Calculated properties

Heusler HfPd2Sn, in the unit cell of TiPd2Sn / TPSS / density of states within about 0.2 eV of the Fermi level 0.376 states/eV per atom / mean Fermi velocity 5.510 10⁵ m/s
Hf2IrPd (No. 139) / HSE06 / density of states within about 0.2 eV of the Fermi level 0.625 states/eV per atom / mean Fermi velocity 5.130 10⁵ m/s
TiCrRu5Ir (Amm2), at 12 GPa / TM / density of states within about 0.2 eV of the Fermi level 0.996 states/eV per atom
Lu2SiS (No. 166) / PBEsol / density of states within about 0.2 eV of the Fermi level 0.321 states/eV per atom / mean Fermi velocity 4.491 10⁵ m/s / shear modulus (Hill average) 42.85 GPa / Young's modulus (Hill average) 109.2 GPa / elastic constant C11 118.7 GPa / elastic constant C12 57.38 GPa
Sr2PtAl (No. 160) / WC / density of states within about 0.2 eV of the Fermi level 0.808 states/eV per atom / mean Fermi velocity 4.187 10⁵ m/s
Sc2N (No. 186) / vdW-DF-cx / density of states within about 0.2 eV of the Fermi level 0.779 states/eV per atom
Mg2Y3Zn (P-3m1) / LDA (VWN)+SOC / density of states within about 0.2 eV of the Fermi level 1.222 states/eV per atom
Sn2C (No. 225) / PBEsol+SOC / density of states within about 0.2 eV of the Fermi level 0.276 states/eV per atom / mean Fermi velocity 7.061 10⁵ m/s
HfPtCuZn (No. 216) / r2SCAN / density of states within about 0.2 eV of the Fermi level 0.513 states/eV per atom / mean Fermi velocity 5.216 10⁵ m/s / Drude plasma energy (mean over directions) 5.048 eV / resistivity times mean free path, ρλ (mean over directions) 10.90 10⁻¹⁶ Ω m²
Ag3CuIn2 (Pm) / r2SCAN+SOC / density of states within about 0.2 eV of the Fermi level 0.256 states/eV per atom
AlB3N3As (R3m) / LAK / density of states within about 0.2 eV of the Fermi level 0.100 states/eV per atom
PtH2Br2 (No. 65) / rVV10 / density of states within about 0.2 eV of the Fermi level 0.213 states/eV per atom / shear modulus (Hill average) 8.87 GPa / Young's modulus (Hill average) 24.03 GPa / Poisson's ratio (Hill average) 0.354
AgCu2AuSn2 (No. 107), under +5.4% shear between [110] and [001] / HISS+SOC / density of states within about 0.2 eV of the Fermi level 0.260 states/eV per atom
Lu2ZnSb (No. 38) / rSCAN / density of states within about 0.2 eV of the Fermi level 0.548 states/eV per atom / mean Fermi velocity 4.292 10⁵ m/s
TiNbCu6 (P4/mmm) / r2SCAN+rVV10 / density of states within about 0.2 eV of the Fermi level 0.509 states/eV per atom
Cu2ZrP2 (No. 164), uniaxially strained by +1.5% along [0001] / vdW-DF3-opt1 / density of states within about 0.2 eV of the Fermi level 0.158 states/eV per atom
NbCu2 (No. 71), in the unit cell of NbPd2 / SCAN / density of states within about 0.2 eV of the Fermi level 0.642 states/eV per atom / mean Fermi velocity 3.690 10⁵ m/s
Ba2PdGe (No. 160) / r2SCAN / density of states within about 0.2 eV of the Fermi level 0.525 states/eV per atom / mean Fermi velocity 3.432 10⁵ m/s / Drude plasma energy (mean over directions) 2.400 eV / Drude plasma energy (in the basal plane) 2.799 eV / Drude plasma energy (along c) 1.268 eV / resistivity times mean free path, ρλ (mean over directions) 42.23 10⁻¹⁶ Ω m²
Zn4OTe3 (No. 215) / TM (remark: doubtful) / density of states within about 0.2 eV of the Fermi level 0.263 states/eV per atom
HfZrAu2 (No. 99) / HSE06 / density of states within about 0.2 eV of the Fermi level 0.416 states/eV per atom / mean Fermi velocity 5.357 10⁵ m/s / shear modulus (Hill average) 68.36 GPa / Young's modulus (Hill average) 177.1 GPa / elastic constant C11 199.3 GPa / elastic constant C12 118.6 GPa
Zr2SbS (No. 160), in the unit cell of Ti2SbS / BLYP / density of states within about 0.2 eV of the Fermi level 0.471 states/eV per atom / mean Fermi velocity 5.883 10⁵ m/s
Nb2Mo3Al (No. 166) / r2SCAN / density of states within about 0.2 eV of the Fermi level 0.444 states/eV per atom / Drude plasma energy (in the basal plane) 4.460 eV / resistivity times mean free path, ρλ (mean over directions) 14.33 10⁻¹⁶ Ω m² / resistivity times mean free path, ρλ (in the basal plane) 13.30 10⁻¹⁶ Ω m² / resistivity times mean free path, ρλ (along c) 16.98 10⁻¹⁶ Ω m²
NbTiMo2 (No. 216) / HSE06 / density of states within about 0.2 eV of the Fermi level 0.917 states/eV per atom / mean Fermi velocity 6.201 10⁵ m/s / shear modulus (Hill average) 50.80 GPa / Young's modulus (Hill average) 141.2 GPa / elastic constant C11 333.3 GPa / elastic constant C12 153.4 GPa
CaLaPdZn2 (No. 44), +2.4% (100) biaxial strain / r2SCAN+SOC / density of states within about 0.2 eV of the Fermi level 0.674 states/eV per atom / energy relative to the unstrained cell 7.403 meV/atom / mean in-plane stress, positive in tension 2.053 GPa